DFT results

[ωB97X-D3(BJ)] gaseous C4F10⁻, doublet, much stretched, anion of: decafluorobutane: minimum stockholder (Hirshfeld) spin population at an individual C atom = 0.01, most positive spin population of an individual carbon atom from Hirshfeld analysis = 0.46
[ωB97X-D3(BJ)] gaseous CF3COF⁺, doublet, cation of: trifluoroacetyl fluoride: minimum stockholder (Hirshfeld) spin population at an individual C atom = 0.17, most positive spin population of an individual carbon atom from Hirshfeld analysis = 0.18, Hirshfeld spin population on the O atom = 0.33
[ωB97X-D3(BJ)] gaseous C3F8⁺, doublet, cation of: octafluoropropane: minimum stockholder (Hirshfeld) spin population at an individual C atom = 0.05, most positive spin population of an individual carbon atom from Hirshfeld analysis = 0.26
[ωB97X-D3(BJ)] gaseous 2-C4F8⁻, doublet, anion of: (E)-octafluoro-2-butene (remark: the ion is twisted about the double bond): minimum stockholder (Hirshfeld) spin population at an individual C atom = 0.05, most positive spin population of an individual carbon atom from Hirshfeld analysis = 0.33